Calculations on the F_O defect in a-In-Ga-Zn-O with a cation ratio of In:Ga:Zn = 1:3:2 (O site, originally CN = 3 with r(O–Ga) = 1.87, 1.87, 1.88 Å, EC − EF = 0, w.r.t. ½F2 and ½O2) with r2SCAN (remark: a learned potential made the glass; not checked against measurements; one site in one model) yield a defect formation energy, q = +1 of 0.23 eV.
Calculations on interstitial O in amorphous In-Ga-Zn oxide (In:Ga:Zn = 1:4:1) (at a site where it rests at charge 0 as a peroxide ion, with O bonded to Ga at 1.96 Å, In at 2.28 Å, and O bonded to Ga at 1.97 Å, Ga at 2.11 Å, Fermi level at the conduction band minimum, against ½O2) with HSE06 (relaxed in HSE06) (remark: a learned potential made the glass; not checked against measurements, and a related check on crystals missed; one site in one model) yield a defect formation energy, q = 0 of 0.77 eV, a defect formation energy, q = -1 of 0.39 eV and a defect formation energy, q = -2 of -1.31 eV.
Calculations on SiClI2 on Si-terminated hexagonal MoSi2(10-11) with RPBE//rev-vdW-DF2 (remark: the same calculation in rev-vdW-DF2 missed its lab check; the surface itself rearranges; some starts fell apart, so it may be short-lived) yield a ΔEf [HCl(g)/SiH4(g)/HI(g)/H2(g) reference] of -1.88 eV.
With r2SCAN+rVV10//rev-vdW-DF2, we obtain for SiHF on Mo(110) (remark: the same calculation in rev-vdW-DF2 missed its lab check) a formation energy (gas-phase references: HF, SiH4, H2) of -3.16 eV.
Calculations on interstitial Cl in amorphous Ga-Zn oxide (Ga:Zn = 5:1) (at a site where it rests at charge -1 as a chloride ion, with Cl bonded to Ga at 2.26 Å, Fermi level at the conduction band minimum, against ½Cl2) with HISS (remark: a learned potential made the glass; not checked against measurements; one site in one model; includes a lasting rearrangement of the glass) yield a defect formation energy, q = -1 of -2.28 eV.
Calculations on a-In-Zn-O (In:Zn = 1:5) containing an Cl_i defect (mean over sites, EF = E_CBM, vs. ½Cl2) with HISS (remark: a learned potential made the glass; not checked against measurements) yield a defect formation energy, q = -1 of -1.43 eV.
Calculations on CNH2 on Ni-terminated δ-Ni2Si(100), axes b < a < c with optB88-vdW//rev-vdW-DF2 (remark: the same calculation in rev-vdW-DF2 missed its lab check) yield a formation energy (gas-phase references: CH4, NH3, H2) of 1.81 eV.
With RPBE//rev-vdW-DF2, we obtain for Co(PF3)4 adsorbed on the Si-terminated CoSi2(111) surface (remark: the same calculation in rev-vdW-DF2 missed its lab check; the surface itself rearranges) a formation energy relative to Co(s), HF(g), PH3(g) and H2(g) of -4.32 eV.
With rev-vdW-DF2, we obtain for BO on Si-terminated RhSi(011) in the MnP structure, indexed with b < a < c (remark: this method missed its lab check) a formation energy (gas-phase references: BH3, H2O, H2) of -2.12 eV.
Calculations on nitrogen incorporated in place of oxygen in an amorphous InGaZnO4 network quenched at 270 kelvin per picosecond (nearest neighbors of the original O atom: Ga (1.84 Å), Zn (1.98 Å), Zn (2.15 Å), In (2.20 Å), EF = EC, vs. ½N2 and ½O2) with HISS (remark: a learned potential made the glass; not checked against measurements, and a related check on crystals missed; a single hole may be bound too weakly; one site in one model) yield a defect formation energy, q = 0 of 4.87 eV.
With r2SCAN+rVV10//rev-vdW-DF2, we obtain for CH2C(CH2)CO on Ru(10-11) (remark: the same calculation in rev-vdW-DF2 missed its lab check) a formation energy (gas-phase references: CH4, H2O, H2) of 3.29 eV.
Calculations on AlHF on the γ-TiAl(110) surface terminated by Al with RPBE//rev-vdW-DF2 (remark: the same calculation in rev-vdW-DF2 missed its lab check) yield a formation energy relative to Al(s) and HF(g) of -1.86 eV.
Calculations on one added water molecule (whole or as two hydroxyls) in amorphous In-Ga oxide (In:Ga = 1:2) (at a site beside a void where it rests at charge 0 as two hydroxyls, with O bonded to Ga at 1.84 Å, Ga at 1.94 Å, and O bonded to Ga at 1.93 Å, Ga at 2.01 Å, Fermi level at the conduction band minimum, against water vapour) with r2SCAN (remark: a learned potential made the glass; not checked against measurements, and a related check on crystals missed; without dispersion; one site in one model) yield a defect formation energy, q = 0 of -1.46 eV.
Calculations on NH2 on Ir(211) with optB88-vdW//rev-vdW-DF2 (remark: the same calculation in rev-vdW-DF2 missed its lab check) yield a reaction energy of formation from gaseous NH3 and gaseous H2 of -1.29 eV.
Calculations on the O-covered (10.4 atoms/nm²), Ni/Si-terminated NiSi(111) surface with one H adatom added (A = 1.16 nm²) with optB88-vdW//rev-vdW-DF2 (remark: the same calculation in rev-vdW-DF2 missed its lab check on clean surfaces; the surface itself rearranges; the layer rearranges into a lower form than its reference; the layer has a lower arrangement that the search missed; the search may have missed a lower arrangement of the layer; may include a further rebuilding of the surface) yield an E_f [reference species: H2(g)] of -0.32 eV and a shift in adsorption energy vs. the clean surface (positive if weaker) of 0.29 eV.
Calculations on Cu(CH3C(O)CHC(CH2)O) adsorbed on Al-terminated θ-CuAl2(001) with r2SCAN+rVV10//rev-vdW-DF2 (remark: the same calculation in rev-vdW-DF2 missed its lab check) yield a formation energy relative to Cu(s), CH4(g), H2O(g) and H2(g) of 4.54 eV.
With rev-vdW-DF2, we obtain for COH on W(110) (remark: this method missed its lab check) a formation energy (gas-phase references: CH4, H2O, H2) of 0.67 eV.
With HISS, we obtain for a single H2O inserted into amorphous In-Ga-Zn oxide (2:1:1 cation ratio) as an intact molecule or an OH pair (at a site beside a void where it rests at charge 0 as two hydroxyls, with O bonded to Zn at 1.97 Å, Zn at 2.04 Å, Ga at 2.08 Å, and O bonded to Zn at 2.01 Å, In at 2.23 Å, In at 2.35 Å, Fermi level at the conduction band minimum, against water vapour) (remark: a learned potential made the glass; not checked against measurements, and a related check on crystals missed; without dispersion; one site in one model; includes a lasting rearrangement of the glass) a defect formation energy, q = 0 of -0.86 eV.
Calculations on Ti(N(CH3)2)2(HCl)(NH)Cl adsorbed on N/Ti-terminated TiN(100) with optB88-vdW//rev-vdW-DF2 (remark: the same calculation in rev-vdW-DF2 missed its lab check) yield a formation energy with Ti(s), CH4(g), NH3(g), HCl(g) and H2(g) as reference species of -3.23 eV.
Calculations on CH3CH2O on Ni(111) with RPBE//rev-vdW-DF2 (remark: the same calculation in rev-vdW-DF2 missed its lab check) yield a formation energy (gas-phase references: CH4, H2O, H2) of 2.03 eV.
With r2SCAN, we obtain for near-interfacial H_i defect in an a-HfO2/a-In3GaZn2O8 stack (depth of 3.6 Å in amorphous In3GaZn2O8 from interface 2, 1 O neighbor(s) in charge state +1, 1 Ga and 1 In neighbor(s) in charge state -1, EF = E_VBM of a-In3GaZn2O8, referenced to molecular H2) (remark: one site in one model; not checked against measurements) a formation energy (q = +1) of -1.85 eV.
With r2SCAN+rVV10//rev-vdW-DF2, we obtain for Al(N(CH3)2)Cl bound to the mixed Al–Co termination of CoAl(110) (remark: the same calculation in rev-vdW-DF2 missed its lab check; the slab's lower magnetic state isn't used) a formation energy with Al(s), CH4(g), NH3(g), HCl(g) and H2(g) as reference species of -1.46 eV.
Calculations on Al(CH3)2 adsorbed on Al/Rh-terminated RhAl(110) with rev-vdW-DF2 (remark: this method missed its lab check) yield a ΔEf (vs. Al(s), CH4(g), H2(g)) of -0.13 eV.
With HISS, we obtain for an O vacancy near the interface of SiO2 on the polar faces of 4H-SiC (2.6 Å into the amorphous SiO2 from interface 1, the Si face, (0001), of 4H-SiC against SiO2, at a site bonded to 2 Si, Fermi level at the VBM of 4H-SiC, against O2 molecules) (remark: one site in one model; the carrier is trapped on other atoms nearby; not checked against measurements) a formation energy (q = +1) of 5.24 eV.